Compound & Symmetry & Case & Method & Result \\
\hline
CrSnF6 & I4/mmm & - & r2SCAN+U & density 3.53 g/cm³ \\
LiScCo₄ & F-43m, cubic & - & r2SCAN & density 6.11 g/cm³; atomization energy per atom 4.17 eV per atom; DOS(EF) 0.664 per eV per atom \\
Cs₂KCoF₆ & Fm-3m, cubic & no spin & r2SCAN+U & density 4.54 g/cm³ \\
RuV₂O₆ & P2₁, monoclinic & - & r2SCAN & density 5.51 g/cm³; formation energy with respect to competing phases -8 meV per atom; atomization energy per atom 5.79 eV per atom; DOS(EF) 0.12 per eV per atom \\